First-principles data

crystal & symmetry & case & method & result & expt. \\
\hline
TiCdCs2O4 & I-4 & - & HSE06 & calculated lowest direct band-gap energy E_dir 4.895 eV; Hill-averaged shear modulus G_H 12.72 GPa; Young's modulus (Voigt–Reuss–Hill average) 34.97 GPa; elastic stiffness constant C11 90.30 GPa; elastic stiffness constant C12 25.29 GPa; elastic stiffness constant C13 42.41 GPa & - \\
Ga4AlB3P8 & Pmm2 & - & HSE06 & calculated lowest direct band-gap energy E_dir 1.189 eV & - \\
neon (Ne) & Im-3m & +2% biaxial strain in the (001) plane & rVV10 & calculated lowest direct band-gap energy E_dir 11.73 eV & unstrained Ne (solid, Fm-3m): band gap = 21.4 eV (between occupied and unoccupied single-particle bands) \\
Mg4P2BrCl & I-4 & - & PBEsol & calculated lowest direct band-gap energy E_dir 1.929 eV & - \\
Hg5Zn3Se4Te4 & P3m1 & Cm order with 50% unlike pairs & HSE06 & calculated lowest direct band-gap energy E_dir 0.341 eV & - \\
Bi2UO6 & P-3m1 & +1.5% biaxial strain in the (0001) plane & HSE06 & calculated lowest direct band-gap energy E_dir 3.160 eV & - \\
CAtN & R3m & - & HSE06+D3 & calculated lowest direct band-gap energy E_dir 5.109 eV & - \\
PdCsO6Br & P312 & on the lattice of CsPdO6I & HSE06 & calculated lowest direct band-gap energy E_dir 2.684 eV & - \\
ZnHgCd4Te6 & P3m1 & +3% uniaxial strain along [0001] & B3LYP & calculated lowest direct band-gap energy E_dir 1.255 eV & - \\
silicon tetrahydride (SiH4) & C2/c & at 2 GPa & HSE06+D3(BJ) & calculated lowest direct band-gap energy E_dir 7.087 eV & - \\
C8H20Cu2I2N4S4 & P-1 & +0.75% biaxial strain in the (010) plane & DSH+SOC & calculated lowest direct band-gap energy E_dir 4.926 eV & - \\
thiocarbamide (CH4N2S) & P21/c & at 4 GPa & HISS & calculated lowest direct band-gap energy E_dir 5.821 eV; hole effective mass (harmonic mean over directions) 1.728 m0 & - \\
wurtzite magnesium telluride & P63mc & - & r2SCAN0 & calculated lowest direct band-gap energy E_dir 4.410 eV & band gap = 3.49 eV (β, wurtzite, direct) \\
ScBiS3 & R3c & +1% biaxial strain in the (0001) plane & r2SCAN & calculated lowest direct band-gap energy E_dir 1.987 eV & - \\
C12H12Sb2S2 & P-1 & at 3 GPa & HSE06+D3 & calculated lowest direct band-gap energy E_dir 2.108 eV & - \\
Al2SeSCl2 & Pm & +2.4% uniaxial strain along [010] & GW (G0W0 from HSE06) & calculated lowest direct band-gap energy E_dir 5.891 eV; 50th-percentile optical transition energy 10.11 eV & - \\